We ran r²SCAN on t-phase Hf0.5Zr0.5O2 (space group P42/nmc) with 6.25 cation% Si (clamped to the polar phase's (111) plane at +1% biaxial strain, in its own lowest orientation, one quasi-random Hf15Zr15Si2O64 cell) (remark: the same calculation in r2SCAN+rVV10 missed its lab check; the monoclinic phase is strongly distorted; the tetragonal cell is distorted, and is tetragonal only on average) and found that its relative energy ΔE (vs. monoclinic film) is -52.7 meV per formula unit. When antipolar orthorhombic Pbca ZrO2 with an aluminum cation fraction of 6.25% and a compensating oxygen-vacancy concentration of 1.56% of O sites (clamped to the polar phase's (001) plane at +3% biaxial strain, in its own lowest orientation, one quasi-random Zr30Al2O63 cell) is calculated with r2SCAN+rVV10 (remark: not checked against measurements), the relative energy ΔE (vs. monoclinic film) is 91.6 meV per formula unit.